Calculated properties

Task: estimate the DFT (r2SCAN) result for Ir5Si3 (Pbam).
Answer: B0 252 GPa

Q: What does DFT-PBEsol give for Mg5Si3 (I4/mcm)?
A: The B0 is 56 GPa.

Q: What does DFT (r2SCAN) give for Co3P (P4/nmm)?
A: The B0 is 227 GPa.

Q: What does r²SCAN+rVV10 give for Na2ThAs2 (P-3m1)?
A: The B0 is 49 GPa.

Task: estimate the DFT (r2SCAN) result for ErHg2 (P6/mmm).
Answer: B0 77 GPa

Q: What does r²SCAN+rVV10 give for Cs3Nb3MoTe8 (P63/mmc)?
A: The B0 is 43 GPa.

Task: estimate the r²SCAN+rVV10 result for Mg2TaN2 (P-3m1).
Answer: B0 145 GPa

Q: What does DFT (r2SCAN) give for vysotskite (PdS)?
A: The B0 is 124 GPa.